DFT results

Q: What does r2SCAN give for Cu2Au3Al (Cmmm, #65)?
A: The Cu 3d orbital occupancy per atom is 9.8, the occupied Cu 3d band center relative to the Fermi level is -2.61 eV, the Au 5d orbital occupancy per atom is 9.7, the occupied Au 5d band center relative to the Fermi level is -5.27 eV, the Al 3p orbital occupancy per atom is 2.6 and the occupied Al 3p band center relative to the Fermi level is -4.74 eV.

Q: What does r2SCAN give for La2MnO2Se2 (P-4m2, #115)?
A: The La 5d orbital occupancy per atom is 1.3, the VBM-referenced center of mass of the occupied La 5d partial DOS is -2.94 eV, the La 4f orbital occupancy per atom is 0.2, the VBM-referenced center of mass of the occupied La 4f partial DOS is -2.08 eV, the Mn 3d orbital occupancy per atom is 5.4 and the VBM-referenced center of mass of the occupied Mn 3d partial DOS is -2.29 eV.

Q: What does r2SCAN give for LaCu2AsN (Cmcm, #63)?
A: The La 5d orbital occupancy per atom is 1.7, the occupied La 5d band center relative to the Fermi level is -2.77 eV, the La 4f orbital occupancy per atom is 0.2, the occupied La 4f band center relative to the Fermi level is -1.58 eV, the Cu 3d orbital occupancy per atom is 9.6 and the occupied Cu 3d band center relative to the Fermi level is -3.10 eV.

Q: What does r²SCAN+U+rVV10 give for Cs2LiMoCl6 (R-3m)?
A: The Cs 5p orbital occupancy per atom is 6.0, the VBM-referenced center of mass of the occupied Cs 5p partial DOS is -6.50 eV, the Mo 4d orbital occupancy per atom is 4.5, the VBM-referenced center of mass of the occupied Mo 4d partial DOS is -2.52 eV, the Cl 3p orbital occupancy per atom is 5.6 and the VBM-referenced center of mass of the occupied Cl 3p partial DOS is -2.09 eV.

Q: What does r2SCAN give for CaLa2Sn2 (P4/mbm, #127)?
A: The La 5d orbital occupancy per atom is 2.2, the occupied La 5d band center relative to the Fermi level is -1.46 eV, the La 4f orbital occupancy per atom is 0.1, the occupied La 4f band center relative to the Fermi level is -1.16 eV, the Sn 5s orbital occupancy per atom is 1.4 and the occupied Sn 5s band center relative to the Fermi level is -7.17 eV.

Task: estimate the r²SCAN+rVV10 result for Tl2PbPaBr8 (P2/m, #10).
Answer: Pa 6d orbital occupancy per atom 2.2, Pa 5f orbital occupancy per atom 1.8, VBM-referenced center of mass of the occupied Pa 5f partial DOS -1.24 eV, Br 4p orbital occupancy per atom 5.3 and VBM-referenced center of mass of the occupied Br 4p partial DOS -3.20 eV

Task: estimate the r2SCAN result for CaAl2Si6O16 (P1, #1).
Answer: Al 3p orbital occupancy per atom 0.7, VBM-referenced center of mass of the occupied Al 3p partial DOS -3.36 eV, Si 3p orbital occupancy per atom 0.9, VBM-referenced center of mass of the occupied Si 3p partial DOS -4.87 eV, O 2p orbital occupancy per atom 5.2 and VBM-referenced center of mass of the occupied O 2p partial DOS -2.97 eV

Task: estimate the r2SCAN result for Zr3PtAl3Ge2 (P-62m).
Answer: Ge 4s orbital occupancy per atom 1.2, occupied Ge 4s band center relative to the Fermi level -9.72 eV, Ge 4p orbital occupancy per atom 3.0 and occupied Ge 4p band center relative to the Fermi level -3.69 eV

Task: estimate the r2SCAN result for ZrNbRu2Si2 (Pm, #6).
Answer: Zr 4d orbital occupancy per atom 3.0, occupied Zr 4d band center relative to the Fermi level -2.81 eV, Nb 4d orbital occupancy per atom 4.2, occupied Nb 4d band center relative to the Fermi level -2.82 eV, Ru 4d orbital occupancy per atom 7.4 and occupied Ru 4d band center relative to the Fermi level -2.83 eV

Q: What does r²SCAN+U give for Ni5GeO4(BO3)2 (Pmc21, #26)?
A: The Ni 3d orbital occupancy per atom is 8.2, the VBM-referenced center of mass of the occupied Ni 3d partial DOS is -3.68 eV, the Ge 4s orbital occupancy per atom is 0.7, the VBM-referenced center of mass of the occupied Ge 4s partial DOS is -10.63 eV, the Ge 4p orbital occupancy per atom is 1.0 and the VBM-referenced center of mass of the occupied Ge 4p partial DOS is -7.70 eV.

Task: estimate the r2SCAN result for MgZn6Ga (Pmm2, #25).
Answer: Zn 3d orbital occupancy per atom 10, occupied Zn 3d band center relative to the Fermi level -7.87 eV, Ga 4s orbital occupancy per atom 1.7, occupied Ga 4s band center relative to the Fermi level -6.16 eV, Ga 4p orbital occupancy per atom 3.2 and occupied Ga 4p band center relative to the Fermi level -3.57 eV

Task: estimate the r²SCAN+U result for MnSb2O6Te (C2/c, #15).
Answer: O 2p orbital occupancy per atom 5.0, VBM-referenced center of mass of the occupied O 2p partial DOS -3.70 eV, Te 5s orbital occupancy per atom 1.4, VBM-referenced center of mass of the occupied Te 5s partial DOS -8.88 eV, Te 5p orbital occupancy per atom 1.9 and VBM-referenced center of mass of the occupied Te 5p partial DOS -4.82 eV

Task: estimate the r2SCAN result for La2Pt6P (C2/m, #12).
Answer: La 5d orbital occupancy per atom 2.1, occupied La 5d band center relative to the Fermi level -3.64 eV, La 4f orbital occupancy per atom 0.2, occupied La 4f band center relative to the Fermi level -2.80 eV, Pt 5d orbital occupancy per atom 8.9 and occupied Pt 5d band center relative to the Fermi level -3.53 eV

Q: What does r2SCAN give for BaPtGeSi2 (I4mm, #107)?
A: The Ge 4p orbital occupancy per atom is 3.1, the occupied Ge 4p band center relative to the Fermi level is -3.34 eV, the Si 3p orbital occupancy per atom is 2.8 and the occupied Si 3p band center relative to the Fermi level is -3.65 eV.

Task: estimate the r²SCAN+rVV10 result for K2NiTiSe4 (C2/c, #15).
Answer: Se 4p orbital occupancy per atom 4.8 and VBM-referenced center of mass of the occupied Se 4p partial DOS -1.99 eV

Task: estimate the r2SCAN result for Sr2Ir5Zn12 (R-3m).
Answer: Ir 5d orbital occupancy per atom 8.4, occupied Ir 5d band center relative to the Fermi level -2.98 eV, Zn 3d orbital occupancy per atom 10 and occupied Zn 3d band center relative to the Fermi level -7.57 eV

Task: estimate the r2SCAN result for ZrCoZnIn (F-43m, #216).
Answer: Zr 4d orbital occupancy per atom 3.5, occupied Zr 4d band center relative to the Fermi level -2.51 eV, Co 3d orbital occupancy per atom 7.9, occupied Co 3d band center relative to the Fermi level -2.23 eV, Zn 3d orbital occupancy per atom 9.9 and occupied Zn 3d band center relative to the Fermi level -8.18 eV

Q: What does r²SCAN+U give for ZnW2O6 (Cc, #9)?
A: The Zn 3d orbital occupancy per atom is 9.9, the VBM-referenced center of mass of the occupied Zn 3d partial DOS is -6.67 eV, the W 5d orbital occupancy per atom is 3.2, the VBM-referenced center of mass of the occupied W 5d partial DOS is -5.40 eV, the O 2p orbital occupancy per atom is 5.0 and the VBM-referenced center of mass of the occupied O 2p partial DOS is -4.92 eV.

Task: estimate the r²SCAN+U result for BiV5O10 (C2/m, #12).
Answer: O 2p orbital occupancy per atom 4.9 and VBM-referenced center of mass of the occupied O 2p partial DOS -4.59 eV

Q: What does r2SCAN give for Li2PbSiSe3S (Cm, #8)?
A: The Pb 6s orbital occupancy per atom is 1.9, the VBM-referenced center of mass of the occupied Pb 6s partial DOS is -7.28 eV, the Pb 6p orbital occupancy per atom is 1.5, the Si 3p orbital occupancy per atom is 2.3, the Se 4p orbital occupancy per atom is 4.8 and the VBM-referenced center of mass of the occupied Se 4p partial DOS is -1.95 eV.

Task: estimate the r2SCAN result for KCrGeS3 (P21/m, #11).
Answer: K 3p orbital occupancy per atom 6.0, VBM-referenced center of mass of the occupied K 3p partial DOS -14.78 eV, Cr 3d orbital occupancy per atom 4.7, VBM-referenced center of mass of the occupied Cr 3d partial DOS -2.73 eV, Ge 4s orbital occupancy per atom 1.6 and VBM-referenced center of mass of the occupied Ge 4s partial DOS -7.93 eV

Q: What does r2SCAN give for KAg3O2 (Ibam, #72)?
A: The K 3p orbital occupancy per atom is 5.9, the VBM-referenced center of mass of the occupied K 3p partial DOS is -13.40 eV, the Ag 4d orbital occupancy per atom is 9.7, the VBM-referenced center of mass of the occupied Ag 4d partial DOS is -3.54 eV, the O 2p orbital occupancy per atom is 5.1 and the VBM-referenced center of mass of the occupied O 2p partial DOS is -3.30 eV.

Task: estimate the r²SCAN+rVV10 result for Y3CTe2 (Immm, #71).
Answer: Y 4d orbital occupancy per atom 2.0, C 2p orbital occupancy per atom 3.4, occupied C 2p band center relative to the Fermi level -2.07 eV, Te 5s orbital occupancy per atom 1.6, occupied Te 5s band center relative to the Fermi level -12.33 eV and Te 5p orbital occupancy per atom 4.5

Q: What does r²SCAN+rVV10 give for La8As3NSe4 (R-3m)?
A: The As 4p orbital occupancy per atom is 3.7, the occupied As 4p band center relative to the Fermi level is -2.57 eV, the N 2p orbital occupancy per atom is 4.0, the occupied N 2p band center relative to the Fermi level is -2.64 eV, the Se 4p orbital occupancy per atom is 4.5 and the occupied Se 4p band center relative to the Fermi level is -4.05 eV.